{"compound": "a-InGaZnO4 (cooling rate 3 K/ps)", "system": "O atom (bonded to 3 In and 1 Ga; 2.38 Å from the defect) at interstitial H (charge +1; as a hydroxyl; nearest metals Zn at 2.4 Å, In at 2.6 Å, In at 2.7 Å, In at 2.8 Å and In at 2.8 Å)", "method": "LAK on r2SCAN geometries", "remark": "such values missed their lab check; a learned potential made the glass", "C_Q(¹⁷O) [MHz]": -3.44}
{"compound": "non-crystalline In–Ga–Zn oxide with [In]:[Ga]:[Zn] = 5:1:3", "system": "O atom (bonded to 2 In and 1 Ga; 2.47 Å from the defect) at an O vacancy (charge +2; the missing O was bonded to 4 In; nearest metals In at 2.1 Å, In at 2.4 Å, In at 2.5 Å, In at 2.6 Å and Zn at 3.7 Å)", "method": "LAK on r2SCAN geometries", "remark": "such values missed their lab check; a learned potential made the glass", "C_Q(¹⁷O) [MHz]": 6.15}
{"compound": "amorphous In-Ga-Zn oxide (In:Ga:Zn = 3:1:1)", "system": "O atom (bonded to 3 In at 2.10 to 2.14 Å) (the higher in coupling of 2 such), defect-free, quenched sample 3", "method": "r2SCAN", "remark": "such values missed their lab check; a learned potential made the glass", "C_Q(¹⁷O) [MHz]": 5.09, "asymmetry ηQ of the quadrupole coupling tensor": 0.41}
{"compound": "am-In2O3", "system": "O atom (bonded to 4 In; 3.79 Å from the defect) (the lower in coupling of 2 such) at an O vacancy holding two H (charge 0; as two H on metals; the missing O was bonded to 4 In; nearest metals In at 2.0 Å, In at 2.2 Å, In at 2.3 Å, In at 2.6 Å and In at 3.7 Å)", "method": "r2SCAN", "remark": "such values missed their lab check; a learned potential made the glass", "C_Q(¹⁷O) [MHz]": -2.16, "asymmetry ηQ of the quadrupole coupling tensor": 0.64}
{"compound": "amorphous In-Ga oxide (In:Ga = 1:5)", "system": "O atom (bonded to 3 Ga; 2.80 Å from the defect) at interstitial H (charge -1; as H on metal; nearest metals Ga at 1.5 Å, Ga at 2.8 Å, Ga at 3.1 Å, Ga at 3.3 Å and In at 3.4 Å)", "method": "HSE06 on r2SCAN geometries", "remark": "such values missed their lab check; a learned potential made the glass; usually not the lowest form at this charge", "C_Q(¹⁷O) [MHz]": 5.30}
{"compound": "am-Ga2O3", "system": "O atom (bonded to 3 Ga; 2.97 Å from the defect) at an O vacancy holding one H (charge -1; as H on metal; the missing O was bonded to 3 Ga; nearest metals Ga at 1.6 Å, Ga at 1.6 Å, Ga at 2.1 Å, Ga at 3.3 Å and Ga at 3.4 Å)", "method": "r2SCAN", "remark": "such values missed their lab check; a learned potential made the glass; metals trap two of the electrons, and in HSE06 such forms are almost never as stable as charge +1", "C_Q(¹⁷O) [MHz]": 5.71, "asymmetry ηQ of the quadrupole coupling tensor": 0.65}
{"compound": "amorphous In-Ga-Zn oxide (In:Ga:Zn = 2:1:1)", "system": "O atom (of a hydroxyl; neighbours In at 2.20 Å (which has 5 O), Zn at 2.27 Å (4 O), In at 2.49 Å (6 O); H at 0.977 Å; 0.98 Å from the defect) at interstitial H (charge +1; as a hydroxyl; nearest metals Zn at 2.6 Å, In at 2.6 Å, In at 2.6 Å, Zn at 3.0 Å and Ga at 3.0 Å)", "method": "r2SCAN", "remark": "such values missed their lab check; a learned potential made the glass; the sign means little, as η is near 1", "C_Q(¹⁷O) [MHz]": 5.77, "asymmetry ηQ of the quadrupole coupling tensor": 0.90}
{"compound": "amorphous oxide of In and Zn in the atomic ratio 1:3", "system": "O atom (bonded to 1 In and 3 Zn; 2.93 Å from the defect) at interstitial H (charge -1; as H on metal; nearest metals Zn at 1.6 Å, Zn at 1.7 Å, Zn at 2.6 Å, Zn at 2.6 Å and Zn at 2.8 Å)", "method": "HSE06 on r2SCAN geometries", "remark": "such values missed their lab check; a learned potential made the glass; usually not the lowest form at this charge; includes a lasting rearrangement of the glass", "C_Q(¹⁷O) [MHz]": -1.80}
{"compound": "non-crystalline In–Ga–Zn oxide with [In]:[Ga]:[Zn] = 1:3:2", "system": "O atom (bonded to 1 In and 2 Ga; 3.33 Å from the defect) at an O vacancy (charge 0; the missing O was bonded to 2 In, 1 Ga and 1 Zn; nearest metals In at 1.4 Å, Ga at 1.6 Å, In at 2.5 Å, Zn at 2.6 Å and Ga at 3.7 Å)", "method": "HSE06 on r2SCAN geometries", "remark": "such values missed their lab check; a learned potential made the glass", "C_Q(¹⁷O) [MHz]": 4.54}
{"compound": "non-crystalline In–Ga–Zn oxide with [In]:[Ga]:[Zn] = 10:1:1", "system": "O atom (bonded to 4 In at 2.12 to 2.56 Å), defect-free, quenched sample 3", "method": "HSE06 on r2SCAN geometries", "remark": "such values missed their lab check; a learned potential made the glass; the sign means little, as η is near 1", "C_Q(¹⁷O) [MHz]": -3.67}
{"compound": "amorphous In-Ga-Zn oxide (In:Ga:Zn = 1:1:2)", "system": "O atom (bonded to 1 In and 3 Zn; 2.92 Å from the defect) at an O vacancy holding one H (charge -1; as H on metal; the missing O was bonded to 2 In and 2 Zn; nearest metals In at 1.7 Å, Zn at 1.9 Å, Zn at 2.0 Å, Zn at 2.6 Å and Zn at 3.3 Å)", "method": "HSE06 on r2SCAN geometries", "remark": "such values missed their lab check; a learned potential made the glass; it may ionize in a larger cell; metals trap two of the electrons, and in HSE06 such forms are almost never as stable as charge +1; includes a lasting rearrangement of the glass", "C_Q(¹⁷O) [MHz]": 1.27}
{"compound": "amorphous In-Ga-Zn oxide (In:Ga:Zn = 2:3:1)", "system": "O atom (bonded to 1 In, 1 Ga and 1 Zn at 1.82 to 2.13 Å), defect-free, quenched sample 1", "method": "r2SCAN with semicore states", "remark": "such values missed their lab check; a learned potential made the glass", "C_Q(¹⁷O) [MHz]": 4.84}
{"compound": "non-crystalline In–Ga–Zn oxide with [In]:[Ga]:[Zn] = 4:2:3", "system": "O atom (bonded to 2 In and 1 Zn at 1.80 to 2.14 Å), defect-free, quenched sample 1", "method": "LAK on r2SCAN geometries", "remark": "such values missed their lab check; a learned potential made the glass", "C_Q(¹⁷O) [MHz]": 5.22}
{"compound": "amorphous oxide of In and Ga in the atomic ratio 3:1", "system": "O atom (bonded to 2 In and 1 Ga; 2.80 Å from the defect) at interstitial H (charge -1; as H on metal; nearest metals In at 1.8 Å, In at 1.9 Å, Ga at 3.1 Å, In at 3.2 Å and In at 3.4 Å)", "method": "r2SCAN", "remark": "such values missed their lab check; a learned potential made the glass; usually not the lowest form at this charge; includes a lasting rearrangement of the glass; the sign means little, as η is near 1", "C_Q(¹⁷O) [MHz]": -4.41, "asymmetry ηQ of the quadrupole coupling tensor": 0.98}
{"compound": "amorphous oxide of In and Ga in the atomic ratio 1:1", "system": "O atom (bonded to 3 In; 2.72 Å from the defect) at interstitial H (charge +1; as a hydroxyl; nearest metals Ga at 2.4 Å, In at 2.7 Å, Ga at 3.0 Å, Ga at 3.0 Å and In at 3.1 Å)", "method": "r2SCAN", "remark": "such values missed their lab check; a learned potential made the glass", "C_Q(¹⁷O) [MHz]": 3.22, "asymmetry ηQ of the quadrupole coupling tensor": 0.69}
{"compound": "non-crystalline In–Ga–Zn oxide with [In]:[Ga]:[Zn] = 2:2:1", "system": "O atom (bonded to 2 In, 1 Ga and 1 Zn; 2.80 Å from the defect) at interstitial H (charge -1; as a hydroxyl; nearest metals Zn at 2.5 Å, Ga at 2.5 Å, In at 2.8 Å, Zn at 2.8 Å and In at 3.0 Å)", "method": "LAK on r2SCAN geometries", "remark": "such values missed their lab check; a learned potential made the glass; metals trap two of the electrons, and in HSE06 such forms are almost never as stable as charge +1", "C_Q(¹⁷O) [MHz]": 2.73}
{"compound": "non-crystalline In–Ga–Zn oxide with [In]:[Ga]:[Zn] = 1:1:4", "system": "O atom (bonded to 4 Zn; 3.76 Å from the defect) at interstitial H (charge +1; as a hydroxyl; nearest metals Zn at 2.5 Å, Zn at 2.5 Å, Zn at 2.6 Å, Zn at 2.7 Å and Ga at 3.2 Å)", "method": "r2SCAN", "remark": "such values missed their lab check; a learned potential made the glass", "C_Q(¹⁷O) [MHz]": 2.04, "asymmetry ηQ of the quadrupole coupling tensor": 0.15}
{"compound": "non-crystalline In–Ga–Zn oxide with [In]:[Ga]:[Zn] = 2:1:3", "system": "O atom (bonded to 1 In and 2 Zn; to 2 In and 2 Zn without the defect; 3.07 Å from the defect) at an O vacancy (charge +2; the missing O was bonded to 2 In and 2 Zn; nearest metals Zn at 2.5 Å, Zn at 2.5 Å, In at 2.5 Å, In at 3.0 Å and Zn at 3.1 Å)", "method": "LAK on r2SCAN geometries", "remark": "such values missed their lab check; a learned potential made the glass", "C_Q(¹⁷O) [MHz]": 3.55}
{"compound": "amorphous oxide of In and Zn in the atomic ratio 1:1", "system": "O atom (bonded to 3 In and 1 Zn at 2.05 to 2.17 Å), defect-free, quenched sample 3", "method": "HSE06 on r2SCAN geometries", "remark": "such values missed their lab check; a learned potential made the glass", "C_Q(¹⁷O) [MHz]": 2.53}